amorphous Ga-Zn oxide (Ga:Zn = 1:2), O atom (bonded to 1 Ga and 2 Zn; 2.50 Å from the defect) at an O vacancy (charge 0; the missing O was bonded to 2 Ga and 1 Zn; nearest metals Zn at 1.5 Å, Ga at 1.9 Å, Ga at 2.4 Å, Ga at 2.9 Å and Zn at 3.2 Å); HSE06 on r2SCAN geometries (remark: such values missed their lab check; a learned potential made the glass; includes a lasting rearrangement of the glass); quadrupole coupling C_Q of ¹⁷O: 4.73 MHz
anatase TiO2(001) hydroxylated to 4.7 terminal OH groups/nm², Ti atom (in Br2HOTi; bonded to O and 2 Br, and to 2 O of the surface) of the adsorbed product of the step O-TiBr3* + H2O → O-TiBr2(OH)* + HBr (earlier: TiBr4 binds at O-H and loses Br as HBr), at a coverage of 0.78/nm²; PBEsol ΔSCF on r2SCAN+rVV10 geometries (remark: not checked against measurements; the real surface's full reconstruction is left out; the product may have lower forms; less sure for a transition metal in a compound); core-level Ti 2p3/2 binding-energy shift (relative to Ti bonded to 4 Br in gaseous TiBr4): -1.28 eV
Be diffusion along the Σ11 (113)[1-10] symmetric tilt grain boundary in fcc Rh; RPBE (remark: the same calculation in r2SCAN missed its lab check); energy of the substitutional Be above the most stable state of Be there: 0.06 eV; energy of the pair of substitutional Be and a vacancy on Rh sites above the most stable state of Be there: 1.47 eV; energy of the Be interstitial or interstitialcy above the most stable state of Be there: 0.00 eV
gas-phase protolysis TaH3Cp2 + CH3SH → TaH3(CH3S)Cp + CpH; ωB97X-D3(BJ); activation entropy at 298 K and 1 bar (from separated reactants, singlet path): -156.9 J/(mol K); zero-point contribution to the activation enthalpy (from separated reactants, singlet path): -6.7 kJ/mol
Y-doped wurtzite AlN with Y on 8.33% of cation sites, uniform switching path through layered-hexagonal, (0001) film, ε_biax = +2%, one quasirandom Al44Y4N48 cell; DFT (LDA) (remark: the same calculation in r2SCAN+rVV10 missed its lab check; real films switch at far lower fields); intrinsic coercive field from the path's steepest slope (forward): 24.5 MV/cm; intrinsic coercive field from the path's steepest slope (backward): 24.5 MV/cm
the reaction CH3OH* → CH3O* + H* on Ru(0001) precovered with 11.8 O per nm², 1.02 nm² cell; rev-vdW-DF2 (remark: this method missed its lab check on clean surfaces' barriers); activation barrier from the adsorbed reactant: 1.27 eV; reverse activation barrier from the separately adsorbed products: 0.87 eV; energy of the transition state relative to the gas-phase reactant: 0.55 eV; energy of the transition state less that on the clean surface, both relative to the gas: 0.57 eV
bixbyite In2O3 (Ia-3), Al on In's site next to Mg on In's site, charge 0, spin 1/2, on the In site with 6 O at a mean 2.18 Å and the In site with 6 O at a mean 2.19 Å, about C1 symmetry; r2SCAN on HSE06 geometries (remark: a lower, rearranged state exists); net spin on all the Al atoms: -0.01 electrons; net spin on all the In atoms: -0.02 electrons; net spin on all the Mg atoms: 0.00 electrons; net spin on all the O atoms: 1.03 electrons
H–Si(100)(2×1) with one Si–H bond per dimer atom, band of the symmetric Si-O stretch of O bonded to C and Si (mixed with the skeletal bend at CH bonded to two C; the lower in wavenumber of 2 such; one mode per cell) at the reacting site after the step Si-H* + SiPh(OMe)3 → Si-SiPh(OMe)2* + MeOH, in-plane cell area of 1.2 nm²; r2SCAN+rVV10 (remark: not checked against measurements; the product may have lower forms); infrared intensity (per cell, field normal to the surface): 11 km/mol
reactant complex of the gas-phase ligand exchange MoCp2Cl2 + Al(CH3)3 → Mo(CH3)Cp2Cl + Al(CH3)2Cl, S = 0; ωB97X-D3(BJ) (remark: spin-contaminated); Mo-Cl distance (bond that the reaction breaks): 2.47 Å; Mo-Cl Mayer bond order (bond that the reaction breaks): 0.73; Al-C distance (bond that the reaction breaks): 1.99 Å; Al-C Mayer bond order (bond that the reaction breaks): 1.00; Mo-C distance (bond that the reaction forms): 4.22 Å; Mo-C Mayer bond order (bond that the reaction forms): 0.00
AlH2Cl* dissociating to AlH2* + Cl* on Al/Cu-terminated η2-CuAl(001) (b < c < a); harmonic transition-state theory on r2SCAN+rVV10//rev-vdW-DF2 (remark: the same calculation in rev-vdW-DF2 missed its lab check on barriers); log10 of the forward rate constant in s⁻¹ (200 °C): 7.5; log10 of the forward rate constant in s⁻¹ (300 °C): 8.3; log10 of the forward rate constant in s⁻¹ (400 °C): 8.8; log10 of the backward rate constant in s⁻¹ (300 °C, per site at unit coverages): 8.8; log10 of the reaction probability per collision from the gas (300 °C): 0.0
wurtzite-type Al0.67Sc0.33N doped with silicon on 2.08% of the cation sites and carbon on 2.08% of the anion sites, zero stress, single Al31Sc16SiCN47 SQS, homogeneous polarization switching via the nonpolar h-BN-like phase; DFT-r2SCAN (remark: the same calculation in r2SCAN+rVV10 missed its lab check; real films switch at far lower fields); intrinsic coercive field from the path's steepest slope (forward): 14.3 MV/cm; intrinsic coercive field from the path's steepest slope (backward): 14.7 MV/cm
amorphous Ga-Zn oxide (Ga:Zn = 1:5), H atom (neighbours Ga at 1.59 Å (which has 3 O), Zn at 1.96 Å (4 O); nearest O at 2.42 and 2.55 Å) at an O vacancy holding one H (charge -1; as H on metal; the missing O was bonded to 1 Ga and 3 Zn; nearest metals Ga at 1.7 Å, Zn at 1.8 Å, Zn at 2.3 Å, Zn at 2.6 Å and Zn at 3.1 Å); HSE06 on r2SCAN geometries (remark: such values missed their lab check, which had only other elements; a learned potential made the glass; it may ionize in a larger cell; metals trap two of the electrons, and in HSE06 such forms are almost never as stable as charge +1); quadrupole coupling C_Q of ²H: 0.077 MHz; field-gradient asymmetry η: 0.09
Ti(OiPr)4 adsorbed on a free monolayer of WS2, coverage 0.72 per nm², intact; r2SCAN+rVV10; net Bader charge on the adsorbate: 0.00 e; vacuum level shift on adsorption: -0.79 eV
Al7BN8 (Cm), molybdenum interstitial defect (Mo_i), ordered alloy; DD-RSH-CAM (remark: a lower state may be missing; the carriers may be the host's own; a charge may not be stable; a further charge may be stable; this method missed its lab check); lowest stable charge: -3 e
(Al, W) co-doped monoclinic HfO2 (P21/c) with 6.25% Al and 3.12% W on the cation sites, stress-free, Hf29Al2WO64 SQS supercell, one configuration; r2SCAN+rVV10; mean Bader charge of Al: 2.60 e; mean Bader charge of Hf: 2.72 e; mean Bader charge of W: 3.13 e; mean Bader charge of O: -1.36 e
ordinary bond between two As atoms in the near-interface region of Al2O3 on (001)-oriented, As-terminated GaAs, 1.0 Å into the GaAs from interface 1, the upper As-terminated (001) face of GaAs against Al2O3, total charge 0, reaction: As-As + NH3 → As-NH2 + H-As; r2SCAN+rVV10 (remark: one path at one site in one model; not checked against measurements); energy of the initial state relative to the neutral site alone and NH3 in the gas: -0.99 eV; energy of the transition state relative to the neutral site alone and NH3 in the gas: 0.95 eV
monoclinic ZrO2, strontium-tantalum pair (SrZr–TaZr), charge -2, spin 1/2, about C1 symmetry, nucleus: O with 1 Ta at 2.04 Å and 2 Zr at 2.09 to 2.15 Å, 2.04 Å from the atom with the most spin; r2SCAN on HSE06 geometries; quadrupole coupling eQVzz/h of ¹⁷O: -1.61 MHz; net spin on the atom (in its Voronoi cell): 0.031 electrons
Fe-substituted 2H-MoSe2 (P63/mmc, 4.17% of Mo replaced, N_Fe = 6.7×10²⁰ cm⁻³), layered bulk, q = 0 dopants in a periodic supercell, cell fixed at the host r2SCAN+rVV10 lattice, dopant site mm2, spin-orbit coupling not included; LAK on r2SCAN+rVV10 geometries (remark: not checked against measurements; another form is close in energy, and other methods may prefer it); share of the conduction band edge on Fe: 8.0 %; spin splitting of the conduction band edge (minority minus majority): -0.053 eV
a-Si2N2O (1.7 NH2 nm⁻², 3.4 OH nm⁻², 3.4 NH nm⁻²), etch step (*O)Si(OH)3 + H2O(g) → *OH + Si(OH)4(g) (H2O breaking the last Si-O back bond, with a neighbouring group of the surface as the proton's relay; once the site has reacted with 2 H2O), Si center with Si-O distances of 1.62, 1.63, 1.63 and 1.68 Å before reaction, 1.68 Å bond cleaved, 1.18 nm² simulation cell; r2SCAN+rVV10 (remark: one patch of a glass that a learned potential made; one site of one small amorphous model; the saddle covers only a later part of the step; the surface is metastable, as it has a lower form); change in the cell's outward dipole (at the transition state, from the surface before the step): 0.32 e Å; Hirshfeld charge of the reacting Si atom (at the transition state): 0.54 e; Hirshfeld charge of the reacting N atom (at the transition state): -0.30 e
regular Si-Si bond with added OH near the interface of Si4O5N2 on Si(001), distance from interface 1 into the Si: 1.0 Å; DFT-r2SCAN (remark: one site in one model; a lower structure may be missing; the defect moves or rebonds away from this site; not checked against measurements); binding energy (positive if bound) relative to a free OH radical (Fermi level at the CBM of Si): 3.73 eV
amorphous indium zinc oxide with an atomic In:Zn ratio of 2:1, O atom (neighbours Zn at 1.97 Å (which has 4 O), In at 2.05 Å (6 O), In at 2.15 Å (5 O), Zn at 2.30 Å (5 O)), defect-free quenched configuration #1, spectral broadening 1 eV, measured ZnO peak used as the energy calibration standard; r2SCAN with half a core hole (remark: such values missed their lab check; a learned potential made the glass); onset of the O K-edge absorption (where the cross-section reaches 0.25 Mb): 531.49 eV; centroid of the O K-edge absorption (over 528 to 548 eV): 538.43 eV; peak energy of the O K-edge absorption (1st of 3 peaks): 533.6 eV; peak energy of the O K-edge absorption (2nd of 3 peaks): 537.0 eV; peak energy of the O K-edge absorption (3rd of 3 peaks): 539.8 eV
monoclinic HfO2, cobalt-on-hafnium substitution (CoHf), charge state -2, 3 unpaired electrons, free-carrier scattering neglected, defect concentration 1 × 10²⁰ cm⁻³; HSE06 (partly with r2SCAN force constants) + T-matrix and Boltzmann transport (remark: the same calculation in r2SCAN missed its lab check on dopants that give free carriers; leaves out scattering by the defect's spin or reorientation; the host's anharmonic force constants fit less well than usual); mean phonon-defect scattering rate from the mass change alone (1.5 THz): 0.47 ns⁻¹; mean phonon-defect scattering rate from the mass change alone (2 THz): 1.5 ns⁻¹; mean phonon-defect scattering rate from the mass change alone (3 THz): 9.5 ns⁻¹; mean phonon-defect scattering rate from the mass change alone (4 THz): 33 ns⁻¹; mean phonon-defect scattering rate from the mass change alone (6 THz): 46 ns⁻¹; mean phonon-defect scattering rate from the mass change alone (8 THz): 33 ns⁻¹
bare W(110), surface W atom (bonded to H and 10 W, and to C of the adsorbate; level with the adsorbate-free surface's top heavy atom) beside intact adsorbed Hf(NEtMe)4, coverage 0.67 per nm²; r2SCAN+rVV10; bond length W-H: 2.11 Å; shortest bond length W-W: 2.68 Å; longest bond length W-W: 3.20 Å; bond length W-C (to the adsorbate): 2.73 Å
reaction 12 ScSi(s) + Sc(Me-amd)3(g) → 7 ScH2(s) + 6 ScN(s) + 12 SiC(s) + 13/2 H2(g), Me-amd: N,N'-dimethylacetamidinate; r2SCAN+rVV10//rev-vdW-DF2 (remark: this method missed its lab check, putting depositions too far uphill); electronic reaction energy: -21.31 eV; reaction free energy with each gas at 1 bar (200 °C): -25.06 eV; reaction free energy with each gas at 1 bar (300 °C): -25.21 eV; reaction free energy with each gas at 1 bar (400 °C): -25.40 eV
bare Ta(110), ordered monolayer of the phosphonic acid C18H39O3P (R-PO(OH)2 → RPO3* + H2, R = octadecyl), 3.72 molecules per nm², 2 per cell; rev-vdW-DF2 (remark: this kind of calculation missed its lab check; such changes were mostly too negative); change in work function on coating: -2.66 eV
(Me3Si)2NH on the clean Pd(111) surface, not dissociated, surface concentration 0.95E14 cm-2; r2SCAN+rVV10; deformation energy of the surface: 0.00 eV; deformation energy of the adsorbate: 0.12 eV; interaction energy of the deformed adsorbate and surface: -1.36 eV; nonlocal dispersion term of the adsorption energy: -0.76 eV
non-crystalline AlN, reaction Al-N + H2S → Al-SH + H-N of one molecule with one Al-N bond, one representative 1.97 Å bond, the attacked aluminum having 4 N neighbours and the leaving N having 4 Al neighbours at 89°, 107° and 112° from the bond, in the reacted configuration; r2SCAN+rVV10 (remark: a learned potential made the glass; other bonds change too; the molecule falls apart with no barrier); distance from the attacked Al to the leaving N: 3.38 Å; distance from the attacked Al to the molecule's S: 2.25 Å; distance from the molecule's S to the transferred H: 1.95 Å; distance from the leaving N to the transferred H: 1.04 Å
wurtzite AlN(0001) capacitor with short-circuited Pt(111) electrodes, 8 cation planes thick, fcc Pt strained to fit the film, abrupt single-domain model, with 2/3 N added for each outermost cation at its top interface, polarized toward the top interface; r2SCAN+rVV10 (remark: not checked against measurements; an electrode reconstructed); out-of-plane electric field in the film (negative if it opposes the polarization): -1.3 MV/cm
C (Fd-3m), cadmium substitutional (CdC), net magnetization 3 μB (q = +1), 2 μB (q = 0); DFT-r2SCAN (remark: such values missed their lab check); emission width at 0 K (hole capture at charge 0): 0.21 eV
the gas-phase dissociative ionization e⁻ + GaCl2(hfac) → GaCl(hfac)⁺ + Cl + 2 e⁻, hfac: hexafluoroacetylacetonato; r2SCAN-D4//ωB97X-D3(BJ) (remark: not checked against measurements); thermochemical threshold energy at 0 K: 11.72 eV
HO2⁻-mediated Ge–Ge bond oxidation of the Ge model cluster Ge(GeH3)(OH)F–GeH3 in water, reactants plus 3 explicit H2O, etchant conc. 1 M, multistep oxidative route; B3LYP-D4/C-PCM (remark: this method missed its lab check; ωB97M-V's barriers for Ge and SiGe are far above those from measured etch rates); Gibbs energy rise at 25 °C (between the two points that set ωB97M-V's barrier): 58.7 kJ/mol
alpha-cristobalite SiO2 (101) surface carrying 4.9 × 10¹⁴ single silanols/cm², band of the Si-O stretch of OH bonded to Si (mixed with the bend of OH bonded to Si; motion of the slab's own bonds; 5 modes per cell) at the reacting site before the step O-SiMe3* + AlMe3 → O-AlMe2* + SiMe4 (earlier: SiMe3(NMe2) binds at O-H and loses NMe2 as HNMe2), in-plane cell area of 1.6 nm²; r2SCAN+rVV10 (remark: not checked against measurements); infrared intensity (per cell, field normal to the surface): 430 km/mol